First-principles data

## Ga7P6As (Cm, #8), germanium at the gallium position (site 2 of 4), 1 in 14
PW91 results
remark: doubtful: it includes the strain energy of another functional's geometry
substitution energy: 1.46 eV

## CrFeAl2 (P4/mmm, #123), tungsten at the chromium position, 1 in 8
LDA results
substitution energy: 0.30 eV